[r²SCAN] single Cl-for-O substitution in an amorphous oxide with cation composition In:Ga:Zn = 4:2:3, charge +1, as a chloride ion, with Cl bonded to Ga at 2.40 Å, Ga at 2.58 Å, In at 2.65 Å, In at 2.95 Å (remark: a learned potential made the glass): highest harmonic LVM wavenumber of the defect in a rigid host = 295 cm⁻¹, net Bader charge of that chlorine atom = -0.67 e
[r²SCAN] one excess H2O in molecular or dissociated (2 OH) form in a-InGaZnO (In/Ga/Zn = 1/1/4), charge 0, as two hydroxyls, with O bonded to Ga at 1.88 Å, Zn at 2.04 Å, Zn at 2.30 Å, and O bonded to Zn at 1.93 Å, Zn at 1.99 Å (remark: a learned potential made the glass): highest harmonic LVM wavenumber of the defect in a rigid host = 3726 cm⁻¹, average Bader charge of those O atoms = -1.28 e
[r²SCAN] F_O defect in a-Ga-Zn-O (Ga/Zn = 5/1), +1 charge state, F as fluoride coordinated to two Ga atoms at 1.95 and 2.00 Å (remark: a learned potential made the glass): highest harmonic LVM wavenumber of the defect in a rigid host = 428 cm⁻¹, net Bader charge of that fluorine atom = -0.79 e
[r²SCAN] N_O defect in amorphous Ga2O3, charge -1, as a nitride ion, with N bonded to Ga at 1.85 Å, Ga at 1.89 Å, Ga at 1.95 Å, Ga at 1.96 Å (remark: a learned potential made the glass): highest harmonic LVM wavenumber of the defect in a rigid host = 776 cm⁻¹, net Bader charge of that nitrogen atom = -1.63 e
[r²SCAN] F interstitial in amorphous In-Ga-O (In:Ga = 1:5), defect charge -1, fluoride anion with Ga–F and In–F bonds of 1.95 and 2.30 Å, respectively (remark: a learned potential made the glass): highest harmonic LVM wavenumber of the defect in a rigid host = 368 cm⁻¹, net Bader charge of that fluorine atom = -0.81 e
[r²SCAN] interstitial F in amorphous In-Ga-Zn oxide (In:Ga:Zn = 10:1:1), charge -1, as a fluoride ion, with F bonded to Zn at 1.98 Å, In at 2.22 Å, In at 2.54 Å (remark: a learned potential made the glass): highest harmonic LVM wavenumber of the defect in a rigid host = 409 cm⁻¹, net Bader charge of that fluorine atom = -0.79 e
[r²SCAN] substitutional Cl at the O site in amorphous InGaZnO4 quenched at 3 K/ps, charge -1, as a chloride ion, with two electrons trapped near it, with Cl bonded to In at 2.51 Å, Zn at 2.52 Å (remark: a learned potential made the glass; in a larger cell the conduction band may take its electrons): highest harmonic LVM wavenumber of the defect in a rigid host = 282 cm⁻¹, net Bader charge of that chlorine atom = -0.67 e
[r²SCAN] O interstitial in amorphous In-Ga-O (In:Ga = 2:1), charge -2, as an oxide ion, with O bonded to Ga at 1.95 Å, In at 2.14 Å, In at 2.19 Å, In at 2.32 Å (remark: a learned potential made the glass): highest harmonic LVM wavenumber of the defect in a rigid host = 576 cm⁻¹, net Bader charge of that oxygen atom = -1.33 e
[r²SCAN] single N-for-O substitution in an amorphous oxide with cation composition In:Ga:Zn = 2:1:2, charge -1, as a nitride ion, with N bonded to Ga at 1.82 Å, Ga at 1.95 Å, Zn at 2.05 Å, In at 2.19 Å (remark: a learned potential made the glass): highest harmonic LVM wavenumber of the defect in a rigid host = 776 cm⁻¹, net Bader charge of that nitrogen atom = -1.58 e
[r²SCAN] single Cl-for-O substitution in an amorphous oxide with cation composition In:Ga:Zn = 4:1:1, charge +1, as a chloride ion, with Cl bonded to In at 2.49 Å, In at 2.53 Å, In at 2.57 Å (remark: a learned potential made the glass): highest harmonic LVM wavenumber of the defect in a rigid host = 311 cm⁻¹, net Bader charge of that chlorine atom = -0.62 e
[r²SCAN] F interstitial in amorphous In-Ga-O (In:Ga = 3:1), -1 charge state, F as fluoride coordinated to two In atoms at 2.05 and 2.18 Å (remark: a learned potential made the glass): highest harmonic LVM wavenumber of the defect in a rigid host = 437 cm⁻¹, net Bader charge of that fluorine atom = -0.77 e
[r²SCAN] Cl on O's site in amorphous In-Ga-Zn oxide (In:Ga:Zn = 2:2:1), charge +1, as a chloride ion, with Cl bonded to In at 2.71 Å, In at 2.77 Å, In at 2.86 Å (remark: a learned potential made the glass): highest harmonic LVM wavenumber of the defect in a rigid host = 205 cm⁻¹, net Bader charge of that chlorine atom = -0.70 e
[r²SCAN] single F-for-O substitution in an amorphous oxide with cation composition In:Ga:Zn = 3:1:1, +1 charge state, F as fluoride coordinated to two In atoms at 2.09 and 2.14 Å (remark: a learned potential made the glass): highest harmonic LVM wavenumber of the defect in a rigid host = 431 cm⁻¹, net Bader charge of that fluorine atom = -0.78 e
[r²SCAN] F interstitial in 1:2:1 (In:Ga:Zn) amorphous In-Ga-Zn oxide, -1 charge state, F as fluoride coordinated to two Ga atoms at 1.89 and 2.21 Å (remark: a learned potential made the glass): highest harmonic LVM wavenumber of the defect in a rigid host = 404 cm⁻¹, net Bader charge of that fluorine atom = -0.79 e
[r²SCAN] single Cl-for-O substitution in an amorphous oxide with cation composition In:Ga:Zn = 1:1:2, charge +1, as a chloride ion, with Cl bonded to Zn at 2.53 Å, In at 2.65 Å, In at 2.76 Å, Zn at 2.82 Å (remark: a learned potential made the glass): highest harmonic LVM wavenumber of the defect in a rigid host = 217 cm⁻¹, net Bader charge of that chlorine atom = -0.67 e
[r²SCAN] single F-for-O substitution in an amorphous oxide with cation composition In:Ga:Zn = 2:3:1, charge +1, as a fluoride ion, with F bonded to Ga at 1.98 Å, In at 2.21 Å, Zn at 2.38 Å (remark: a learned potential made the glass): highest harmonic LVM wavenumber of the defect in a rigid host = 405 cm⁻¹, net Bader charge of that fluorine atom = -0.81 e
[r²SCAN] O interstitial in 3:1:2 (In:Ga:Zn) amorphous In-Ga-Zn oxide, charge -2, as an oxide ion, with O bonded to Zn at 1.86 Å, Zn at 1.89 Å, Zn at 1.90 Å (remark: a learned potential made the glass): highest harmonic LVM wavenumber of the defect in a rigid host = 608 cm⁻¹, net Bader charge of that oxygen atom = -1.25 e
[r²SCAN] single F-for-O substitution in an amorphous oxide with cation composition In:Ga:Zn = 3:2:1, defect charge +1, fluoride anion with Ga–F and In–F bonds of 1.91 and 2.14 Å, respectively (remark: a learned potential made the glass): highest harmonic LVM wavenumber of the defect in a rigid host = 405 cm⁻¹, net Bader charge of that fluorine atom = -0.76 e
[r²SCAN] Cl_O defect in a-In-Ga-O (In/Ga = 1/2), charge +1, as a chloride ion, with Cl bonded to Ga at 2.22 Å, In at 2.57 Å, Ga at 2.67 Å, In at 2.99 Å (remark: a learned potential made the glass): highest harmonic LVM wavenumber of the defect in a rigid host = 318 cm⁻¹, net Bader charge of that chlorine atom = -0.61 e
[r²SCAN] O interstitial in amorphous In-Zn-O (In:Zn = 2:1), charge -2, as an oxide ion, with O bonded to In at 2.06 Å, In at 2.14 Å, In at 2.20 Å (remark: a learned potential made the glass): highest harmonic LVM wavenumber of the defect in a rigid host = 572 cm⁻¹, net Bader charge of that oxygen atom = -1.26 e
[r²SCAN] single F-for-O substitution in an amorphous oxide with cation composition In:Ga:Zn = 1:4:1, defect charge +1, fluoride anion with Ga–F and In–F bonds of 1.93 and 2.34 Å, respectively (remark: a learned potential made the glass): highest harmonic LVM wavenumber of the defect in a rigid host = 375 cm⁻¹, net Bader charge of that fluorine atom = -0.80 e
[r²SCAN] F interstitial in amorphous In-Zn-O (In:Zn = 1:2), charge -1, as a fluoride ion, with F bonded to Zn at 2.19 Å, In at 2.29 Å, Zn at 2.37 Å, In at 2.50 Å, In at 2.56 Å (remark: a learned potential made the glass): highest harmonic LVM wavenumber of the defect in a rigid host = 301 cm⁻¹, net Bader charge of that fluorine atom = -0.83 e
[r²SCAN] single F-for-O substitution in an amorphous oxide with cation composition In:Ga:Zn = 1:3:6, charge -1, as a fluoride ion, with two electrons trapped near it, with F bonded to Zn at 1.97 Å, Zn at 2.07 Å (remark: a learned potential made the glass; in a larger cell the conduction band may take its electrons): highest harmonic LVM wavenumber of the defect in a rigid host = 350 cm⁻¹, net Bader charge of that fluorine atom = -0.79 e
[r²SCAN] F on O's site in amorphous In-Ga oxide (In:Ga = 1:1), charge +1, as a fluoride ion, with F bonded to Ga at 1.97 Å, Ga at 1.97 Å, In at 2.47 Å (remark: a learned potential made the glass): highest harmonic LVM wavenumber of the defect in a rigid host = 379 cm⁻¹, net Bader charge of that fluorine atom = -0.80 e